- Cu8As (I4/mmm): r²SCAN formation energy per atom 0.03 eV/atom
- Ti2MoIr (Fm-3m), (211) surface: r²SCAN work function 3.93 eV
- monoclinic Pb2WO5 (C2/m), neutral vacancy on the O sublattice (V_O), O-rich conditions: r²SCAN formation energy E_f 4.00 eV
- tetragonal BaZnBi2 (I4/mmm), (001) surface: RPBE (remark: relaxed again to a volume 9% larger than its try's) DFT-RPBE adsorption energy E_ads of H -0.29 eV
- cubic cerium phosphide (Fm-3m): r²SCAN+rVV10 formation energy per atom -1.74 eV/atom
- monoclinic AgGe2SbTe4 (Pm): r²SCAN formation energy per atom -0.06 eV/atom
- lanthanum iron garnet (La3Fe5O12): HSE06, on the structure from r²SCAN, of the electrons alone, at long wavelengths n_HSE06 2.162, Δn (HSE06) 0.000
- tetragonal TiTaCu (P4/nmm), (110) surface, slab: large: RPBE DFT-RPBE adsorption energy E_ads of H -0.88 eV, RPBE Ead(OH) -1.628 eV, RPBE-calculated ΔE_ads(H) − ΔE_ads(OH) 0.75 eV
- rhombohedral Ba12PtAu6 (R-3), (01-12) surface: r²SCAN work function 2.26 eV
- tetragonal CoIn7As8S32 (I-4): r²SCAN+rVV10 atomic volume 24.9 Å3/atom
- jagüéite (Cu2Pd3Se4): GGA-PBEsol formation energy per atom -0.26 eV/atom
- trigonal MgPd3Ga2 (P-3m1): r²SCAN magnetization M 0.00 μB/atom